WC gives Ba2CdBi2 in Cmc21 (remark: without LO-TO splitting) a highest-frequency Γ mode without LO–TO splitting of 128 cm⁻¹.